Simulation summary

HSE06 gives the (110) face of chalcopyrite ZnSiSb2 (10.7 Å film) (remark: doubtful: it includes the strain energy of another functional's geometry) a surface energy of 0.60 J/m2.
HSE06 predicts that the (0001) surface of Ti4Ir3 in P63/m (11.0 Å film) (remark: doubtful: it includes the strain energy of another functional's geometry) has a surface energy of 2.47 J/m2.
MACE-MPA-0 (machine-learned potential) gives the (100) face of ordered Ba0.5Sr0.5RuO3 in I-42m (11.1 Å film) a surface energy of 0.97 J/m2.
EAM (force field) predicts that the (110) face of Pt2Au in I4/mmm (5.9 Å film) has a surface energy of 1.06 J/m2.
mBEEF predicts that the (100) face of ordered AlP0.4Sb0.6 in I-4m2 (8.3 Å film) (remark: doubtful: it includes the strain energy of another functional's geometry) has a surface energy of 0.68 J/m2.
rMS-RPBEl predicts that the (110) face of Ti3PdNi2 in P4/mmm (7.9 Å film) (remark: doubtful: it includes the strain energy of another functional's geometry) has a surface energy of 1.68 J/m2.
MACE-MPA-0 (machine-learned potential) predicts that the (100) face of Fe3Pt in I4/mmm (9.1 Å film) has a surface energy of 2.13 J/m2.
MS-B86bl gives the (101) surface of Sc2BiO2 in I4/mmm (10.5 Å film) (remark: doubtful: it includes the strain energy of another functional's geometry) a surface energy of 0.85 J/m2.